Calculations on the reaction N-H* + Hf(NMe2)4 → N-Hf(NMe2)3* + HNMe2 (Hf(NMe2)4 = tetrakis(dimethylamido)hafnium) at a full inhibitor layer of bis(dimethylamino)dimethylsilane (bound by SiMe2(NMe2)2 + H* → SiC4H12N* + C2H7N; 2.0 per nm²), less one molecule per cell, on β-Si3N4(0001) with 6.0 OH/nm² and 6.0 NH/nm² (in-plane cell area 1.50 nm²) with optB88-vdW//r2SCAN+rVV10 (remark: not checked against measurements; an unconfirmed saddle; other bonds change too; the slab has a lower form) yield an ETS − E(separated reactants) of 0.51 eV, an ETS − EIS, with the adsorbed state as initial state (IS) of 1.94 eV and a transition-state energy difference between the inhibited and uninhibited surfaces (inhibited − uninhibited, each at its best site) of 1.00 eV.
Calculations on W adatom on a freestanding 2H-WTe2 monolayer with r2SCAN+rVV10 (remark: the same atoms are lower as another defect; such values missed their lab check) yield a trap level Et − Ev (+/0) of 0.17 eV, a trap depth Ec − Et (+/0) of 1.00 eV and a (+1/0) transition level referenced to vacuum of -4.71 eV.
Calculations on P_Cu at the (111) CTB in copper (Fm-3m, cubic) with r²SCAN yield a Bader charge of P at the site nearest the fault plane of -0.58 e, a shortest interatomic distance from P at the site adjacent to the fault plane (closest site) of 2.527 angstrom, a Bader charge of P far from the fault of -0.57 e, a nearest-neighbor distance of P far from the fault of 2.529 angstrom and a defect relaxation volume away from the fault, in the bulk-like region of 1.3 Å^3.
Calculations on perovskite-phase BaTiO3 (P4mm film, (001) orientation, epitaxially clamped to SrRuO3) with PBEsol (remark: not checked against measurements) yield a strain energy with respect to the stress-free structure of 29.7 meV per formula unit, an avg. in-plane stress (tensile +, compressive −) of -4.3 GPa and a biaxial misfit strain (+ tensile, − compressive) of -2.26 %.
Calculations on Gd replacing Al (Gd_Al) in α-alumina (charge state 0, defect concentration 1×10²⁰ cm⁻³, orientational average) with PBEsol (partly with r2SCAN force constants) + T-matrix and Boltzmann transport (remark: the same calculation in r2SCAN missed its lab check; may not be converged in the phonon mesh) yield a thermal conductivity (lattice part, 200 K) of 35.0 W/(m·K), a thermal conductivity (lattice part, 400 K) of 18.3 W/(m·K) and a thermal conductivity (lattice part, 600 K) of 12.9 W/(m·K).
Calculations on the gas-phase reaction Al(C2H5)2(MeCp) → Al(C2H5)2 + MeCp with r2SCAN-D4//PBE0-D3(BJ) (remark: not checked against measurements) yield a ΔrH(298 K) of 310.7 kJ mol⁻¹.
With HSE06 on r2SCAN geometries, we obtain for an O atom (bonded to 1 In, 1 Ga and 1 Zn; 3.59 Å from the defect) at interstitial H (charge -1; as a hydroxyl; nearest metals Ga at 2.3 Å, Ga at 2.3 Å, Zn at 2.4 Å, Zn at 2.5 Å and In at 3.2 Å) in amorphous InGaZnO4 quenched at 270 K/ps (remark: such values missed their lab check; a learned potential made the glass; metals trap two of the electrons, and in HSE06 such forms are almost never as stable as charge +1; includes a lasting rearrangement of the glass) a ¹⁷O quadrupolar coupling constant C_Q of 4.13 MHz.
With B2GP-PLYP-D3(BJ)//ωB97X-D3(BJ), we obtain for gaseous VO2Cl (name: chlorodioxovanadium) (remark: not checked against measurements; the double hybrid and the other functionals disagree) an anion VDE of 2.40 eV.